Computed values

## Hf₂Nb₂TaTi₃C₈ (space group P1)
r²SCAN+SOC results
remark: doubtful: it includes the strain energy of another functional's geometry
energy of mixing from HfNbTi2C4 and HfNbTa2C4 in the C2/m structure: -13.62 meV/atom